First-principles data

The reaction O-Hf(C5H5)2Cl* + H2O → O-Hf(C5H5)2(OH)* + HCl (co-reactant's ligand exchange; following O-H* + HfCp2Cl2 → O-Hf(C5H5)2Cl* + HCl; the grafted Hf is bonded to one O of the surface) on hydroxylated α-cristobalite SiO$_2$(101) with 4.9 single silanols per nm² (in-plane supercell area 1.63 nm²) was studied in HSE06-D3(BJ)//r²SCAN+rVV10 (remark: r2SCAN+rVV10 missed its lab check on barriers; a higher saddle may lie on the way), where its activation barrier relative to the adsorbed state equals 1.25 eV, its relative energy of the transition state (zero = separated reactants) equals 0.54 eV, its barrier for the back reaction out of an intermediate equals 0.50 eV and its overall kinetic barrier for reaction and desorption (largest cumulative climb between any state and a later one) equals 1.33 eV.